* W(110) slab with a p(2×1) array of O adatoms in threefold-coordinated hollows (½ monolayer), Mo atom (in C5MoO5; bonded to 5 C, and to O of the surface) of reacted Mo(CO)6 (split into C5MoO5 (on O) and CO (on W)), adsorbate coverage of 0.88 per nm²: r²SCAN ΔSCF on r²SCAN+rVV10 geometries (remark: not checked against measurements; other products may be lower; less sure for a transition metal in a compound) vacuum-referenced Mo 3d5/2 binding-energy shift from Mo bonded to 6 C in gas-phase molybdenum hexacarbonyl (using the adsorbate-free surface's work function) -1.67 eV, initial-state part of the Mo 3d5/2 shift (relative to Mo bonded to 6 C in gaseous hexacarbonylmolybdenum, after adding the adsorbate-free surface's work function) 0.41 eV, final-state (screening) part of the Mo 3d5/2 shift (relative to Mo bonded to 6 C in gaseous hexacarbonylmolybdenum, after adding the adsorbate-free surface's work function) -2.08 eV